Computed values

When a 4-layer stack of H-MoTe2 in AbA BcB CaC AbA stacking (sites lettered from the bottom, anions in capitals) is calculated with rev-vdW-DF2 with spin-orbit coupling (remark: not checked against measurements), the CBM weight on layer 1 from the bottom is 34 %, the CBM weight on layer 2 from the bottom is 42 %, the CBM weight on layer 3 from the bottom is 20 % and the CBM weight on layer 4 from the bottom is 5 %.

When a 4-layer stack of InSe in AbbA BccB CbbC AccA stacking (sites lettered from the bottom, anions in capitals) is calculated with r2SCAN+rVV10 (remark: not checked against measurements), the CBM weight on layer 1 from the bottom is 19 %, the CBM weight on layer 2 from the bottom is 31 %, the CBM weight on layer 3 from the bottom is 31 % and the CBM weight on layer 4 from the bottom is 19 %.

We ran HSE06 on r2SCAN+rVV10 geometries on a 4-layer stack of BN in Ab Ca Ac Cb stacking (sites lettered from the bottom, anions in capitals) (remark: not checked against measurements) and found that its CBM weight on layer 1 from the bottom is 14 %, its CBM weight on layer 2 from the bottom is 36 %, its CBM weight on layer 3 from the bottom is 36 % and its CBM weight on layer 4 from the bottom is 14 %.

We ran HSE06 on r2SCAN+rVV10 geometries on 4-layer WSe₂ with AbA BcB CbC BaB stacking (sites lettered from the bottom, anions in capitals) (remark: not checked against measurements) and found that its CBM weight on layer 1 from the bottom is 18 %, its CBM weight on layer 2 from the bottom is 38 %, its CBM weight on layer 3 from the bottom is 35 % and its CBM weight on layer 4 from the bottom is 9 %.

When a 4-layer stack of GaSe in AbbA BccB AbbA BccB stacking (sites lettered from the bottom, anions in capitals) is calculated with r2SCAN+rVV10 (remark: not checked against measurements), the CBM weight on layer 1 from the bottom is 20 %, the CBM weight on layer 2 from the bottom is 32 %, the CBM weight on layer 3 from the bottom is 31 % and the CBM weight on layer 4 from the bottom is 18 %.

We ran r2SCAN+rVV10 on WS₂ (4 layers, stacking order AbA CaC BcB CbC) (sites lettered from the bottom, anions in capitals) (remark: not checked against measurements) and found that its CBM weight on layer 1 from the bottom is 5 %, its CBM weight on layer 2 from the bottom is 22 %, its CBM weight on layer 3 from the bottom is 47 % and its CBM weight on layer 4 from the bottom is 26 %.